trigonal Mg3SSe2 in No. 156, Sb-on-S substitution (Sb_S), substitution level 1/4 / r2SCAN+rVV10 / net spin moment of the cell: 0.999 μB / largest spin moment on one atom: 0.296 μB
BiSnSbTe4, neutral Sn monovacancy (V_Sn) in a sheet, relative to the pure elements, supercell of 28 atoms / DFT (PBEsol) (remark: doubtful: it includes the strain energy of another functional's geometry) / formation energy: 1.65 eV
rhombohedral Mg5S3Se2 (11-20) surface in No. 160, 8.2 Å thick film / rSCAN / electron affinity: 3.12 eV
InAlO3 in R32, Ge substituting for In, 1 in 8 / PET-OMat-S (machine-learned potential) / substitution energy: 0.85 eV
3C-SiC / revPBE / longitudinal speed of sound in a polycrystal: 12.19 km/s / transverse speed of sound in a polycrystal: 7.773 km/s / elastic Debye temperature: 1155 K; vs experiment: longitudinal speed of sound 11.2 km/s (cubic), Debye temperature 1200 K (3C, 300 K); SiC (phase not stated): transverse speed of sound 7600 m/s (ceramic, 1.8% porosity)
InScN2, slab cut parallel to the (010) plane, approx. thickness 9 Å, Ga instead of the outermost Sc / DFT (PBEsol) / mean distance to the nearest neighbour: 2.195 Å / height between the outermost atoms: 6.894 Å / distance from a replaced site to the nearest atom of the rest of the film: 2.079 Å
Ni3Sn-type Rh3Mo, neutral Mo monovacancy (V_Mo), Mo-rich case, periodic cell with 24 atoms / PET-MAD-S 1.6 (machine-learned potential) / formation energy: 2.68 eV
GeSb2SeTe3, neutral Te vacancy (next to 3 Ge and 3 Sb) in a sheet, 28-atom cell / DFT (PBE) (remark: doubtful) / ionization energy: 5.77 eV
rhombohedral RhTi (11-20) surface in No. 166, 8.8 Å thick film / vdW-DF-cx / density of states within about 0.2 eV of the Fermi level: 1.077 states/eV per atom
Sn3SiC4 in P-43m / HSEsol / calculated band gap: 2.37 eV
trigonal Ga3SbAs2 in No. 156, neutral As monovacancy (V_As) (site 2 of 2), 24 atoms/cell / DFT (PBE) / mean outward shift of the defect site's first shell of neighbours: -0.317 Å / largest shift of a host atom: 1.141 Å
monoclinic Bi4Se3S2Te in No. 8 / PET-OMat-S+D3(BJ) (machine-learned potential) / shear modulus (Hill average): 18.21 GPa / Young's modulus (Hill average): 46.46 GPa / highest zone-centre vibration of the computed cell: 229.6 cm⁻¹ / energy of mixing from Bi4Se5Te and Bi4S5Te in the C2/m structure: 1.606 meV/atom
orthorhombic GaIn4Sb3P2 in No. 44 / PBE+D3(BJ) (remark: doubtful: it includes the strain energy of another functional's geometry) / energy of mixing from In4GaP5 and In4GaSb5 in the Imm2 structure: 25.52 meV/atom
half-Heusler SnNiTi, neutral Ni interstitial (Ni_i), relative to the pure elements, supercell of 24 atoms / DFT (PBEsol) / formation energy: 0.24 eV
Hf2TaNbC4 in C2/m, neutral Hf vacancy (site 1 of 3), 32-atom cell, from the pure elements / r2SCAN meta-GGA / formation energy: 6.52 eV
trigonal ZrSeTe in No. 156, two-dimensional (2D) nanosheet, 1 monolayer / optB88-vdW (remark: doubtful) / work function: 5.02 eV